crystal, space group, system, method, remark, result
the reactant complex of the gas-phase oxidative addition Mo(CO)5 + SiH2Cl2 → Mo(SiH2Cl)Cl(CO)5, -, singlet, PBE0-D3(BJ)//ωB97X-D3(BJ), not checked against measurements, enthalpy relative to the separated reactants at 298 K -81.6 kJ mol⁻¹
wurtzite GaN, P63mc, "As on N's site next to a vacancy of N, in its lowest form at each charge", DFT-HSE06, not checked against measurements, "variation in defect formation energy with Fermi level at the top of the valence band, charge state -1, isotropic volume change of -1.5% 289 meV; variation in defect formation energy with Fermi level at the top of the valence band, charge state -1, isotropic volume change of +1.5% -293 meV; strain-induced shift in formation energy under -2% in-plane biaxial strain on (001), q = -1, EF = E_VBM 338 meV; strain-induced shift in formation energy under +2% in-plane biaxial strain on (001), q = -1, EF = E_VBM -593 meV; change in defect formation energy at -1% strain under uniaxial stress along [100] for charge state -1, most favorable orientation, Fermi level at the VBM -76 meV; change in defect formation energy at +1% strain under uniaxial stress along [100] for charge state -1, most favorable orientation, Fermi level at the VBM -160 meV"
CH3NH2 on Si-terminated tetragonal WSi2(112), -, -, r2SCAN+rVV10//rev-vdW-DF2, the same calculation in rev-vdW-DF2 missed its lab check on binding energies, harmonic Gibbs free energy of adsorption at 10 Pa and 200 °C -0.18 eV; harmonic Gibbs free energy of adsorption at 10 Pa and 300 °C 0.06 eV; harmonic Gibbs free energy of adsorption at 10 Pa and 400 °C 0.31 eV
reaction Zr(N(CH3)2)(Cp)* → Zr(Cp)* + N(CH3)2* on Si-terminated ZrSi2(021) (axes c < a < b), -, -, RPBE//rev-vdW-DF2, this method puts whole depositions too far uphill, ΔEr (each adsorbed species calculated separately) -0.91 eV
gas-phase dissociative ionization e⁻ + TaF5(NMe3) → TaF5 + NMe3⁺ + 2 e⁻, -, -, r2SCAN-D4//ωB97X-D3(BJ), not checked against measurements, thermodynamic threshold (T = 0 K) 8.84 eV
amorphous Al2O3 with 7.2 OH/nm², -, "tricarbonyl(cycloheptatriene)molybdenum adsorbed on a full inhibitor layer of acetylacetone (enol) (bound by Hacac + OH* → C5H7O2* + H2O; 3.6 per nm²), less one molecule per cell,, cell footprint 1.11 nm²", rev-vdW-DF2//r2SCAN+rVV10, not checked against measurements; one patch of a glass that a learned potential made; the slab has a lower form, "adsorption energy for molecular (undissociated) adsorption, negative if favorable -0.62 eV"
silicon, -, "substitutional Co dopant, charge -2, spin 3/2, about Td symmetry, nucleus: Si with 1 Co at 2.31 Å and 3 Si at 2.34 to 2.35 Å, 2.31 Å from the atom with the most spin, mean of 4 alike", DFT-HSE06, "sensitive to the k-mesh; rough, as it's sensitive to the k-mesh; the isotropic part lacks core polarization", ²⁹Si a_iso -2.38 MHz; ²⁹Si anisotropic HFCC A_aniso (A∥ = A_iso + 2A_aniso) -1.07 MHz
transition state in the aqueous cleavage of the Si-O bond of Si(OSiH3)2(CH3)-OSiH3 (a cluster model of a low-k organosilicate) by HF with H3O⁺, -, "3 further explicit waters, etchant at 1 mol/L, its parts already together, direct path with no adduct; at this point: Si-F forms, Si-O breaks and 3 H transfers", ωB97M-V/SMD//B3LYP-D4, -, "Si-O WBO (bond to leaving group) 0.54; intrinsic atomic orbital (IAO) charge on the Si center 1.79 e; IAO charge on the leaving O -0.97 e; WBI(Si–F, forming) 0.23"
CH3Cl* → CH3* + Cl* on Mo(111), -, -, rev-vdW-DF2, this method missed its lab check, reaction barrier measured from the adsorbed reactant 0.27 eV; energy of the activated complex relative to the reactant in the gas phase -0.32 eV
AlN glass, -, "reaction Al-N + H2 → Al-H + H-N of one molecule with one Al-N bond, local geometry of one site picked for a low-energy final state: 1.79 Å bond from the attacked Al (4 N ligands) to the leaving N (bound to 3 Al, angles to the bond 107° and 136°)", r2SCAN+rVV10, "barely checked against measurements; a learned potential made the glass; probably about 0.2 eV too low, to judge by coupled cluster on molecules; the search is unsure in glasses with a metal; the attacked bond doesn't fully break", E(TS) − E(free molecule) − E(empty glass) 1.69 eV; reaction barrier measured from the molecule's most stable state beside the bond 0.46 eV
"polar orthorhombic (Pca21) ZrO2 with Al on 12.5% of the cation sites, Si on 6.25% of the cation sites and compensating vacancies on 3.12% of the O sites", -, "stress-free, one quasi-random Zr26Al4Si2O62 cell, single domain, axis 1 the long one and 3 along the polarization as counted from fluorite", DFT-r2SCAN, not checked against measurements; the polar phase is strongly distorted, elastic stiffness coefficient c11 (Voigt notation) 209 GPa; elastic stiffness coefficient c22 (Voigt notation) 317 GPa; elastic stiffness coefficient c33 (Voigt notation) 312 GPa; elastic stiffness coefficient c23 (Voigt notation) 118 GPa; elastic stiffness coefficient c13 (Voigt notation) 67 GPa; elastic stiffness coefficient c12 (Voigt notation) 95 GPa
low-density amorphous InGaZnO4 (5.53 g/cm³), -, "O atom (bonded to 3 In and 1 Ga; to 2 In and 1 Ga without the defect; 2.65 Å from the defect) at an O vacancy (charge 0; the missing O was bonded to 2 In and 2 Ga; nearest metals Ga at 1.7 Å, In at 1.8 Å, In at 2.4 Å, Ga at 2.5 Å and In at 3.3 Å)", HSE06 on r2SCAN geometries, such values missed their lab check; a learned potential made the glass, ¹⁷O QCC (C_Q) 2.83 MHz